## CoCaPN (space group #129)
r2SCAN meta-GGA results
mean atoms-in-molecules (AIM) charge on Ca: 1.49 e
mean atoms-in-molecules (AIM) charge on Co: 0.04 e
mean atoms-in-molecules (AIM) charge on P: 0.51 e
mean atoms-in-molecules (AIM) charge on N: -2.04 e

## ε′-Ag17Mg54
r2SCAN meta-GGA results
width of the hyperbolic region: 0.00 eV
mean imaginary part of the interband dielectric function from 800 to 2500 nm: 78